Ni₂CaSi₃ [Cmcm] | DFT (r2SCAN) | magnitude of the Ni quadrupole coupling constant: 10.7 MHz | highest pure quadrupole resonance frequency of nickel: 5.56 MHz
Mg₄N₂S [Cmcm] | DFT (r2SCAN) | magnitude of the S quadrupole coupling constant: 5.87 MHz | highest pure quadrupole resonance frequency of sulfur: 2.93 MHz
Nb2Pd9Zn [P4/mmm] | DFT (r2SCAN) | magnitude of the Zn quadrupole coupling constant: 1.73 MHz | highest pure quadrupole resonance frequency of zinc: 0.518 MHz
Rb₃HIBr [C2/m] | r2SCAN+rVV10 | magnitude of the I quadrupole coupling constant: 26.3 MHz | highest pure quadrupole resonance frequency of iodine: 7.87 MHz | main component V_zz of the EFG tensor at Br: -1.41 ×10²¹ V/m² | (V_xx − V_yy)/V_zz at the Br site: 0.95 | magnitude of the Br quadrupole coupling constant: 10.5 MHz | highest pure quadrupole resonance frequency of bromine: 6.00 MHz
SnEuBa [Pnma] | DFT (r2SCAN) | magnitude of the Eu quadrupole coupling constant: 63.7 MHz | highest pure quadrupole resonance frequency of europium: 19.1 MHz | main component V_zz of the EFG tensor at Sn: -1.76 ×10²¹ V/m² | (V_xx − V_yy)/V_zz at the Sn site: 0.88
Cr₃B₇O₁₃Cl [F-43c] | r2SCAN+U | magnitude of the Cl quadrupole coupling constant: 0.090 MHz | highest pure quadrupole resonance frequency of chlorine: 0.045 MHz
NaK₂GeF₈ [P-1] | DFT (r2SCAN) | magnitude of the Na quadrupole coupling constant: 3.71 MHz | highest pure quadrupole resonance frequency of sodium: 2.02 MHz | main component V_zz of the EFG tensor at Ge: 2.55 ×10²¹ V/m² | (V_xx − V_yy)/V_zz at the Ge site: 0.27 | magnitude of the Ge quadrupole coupling constant: 12.1 MHz | highest pure quadrupole resonance frequency of germanium: 2.00 MHz
Zn₂Ni₉Zr [P4/mmm] | DFT (r2SCAN) | magnitude of the Zn quadrupole coupling constant: 0.383 MHz | highest pure quadrupole resonance frequency of zinc: 0.115 MHz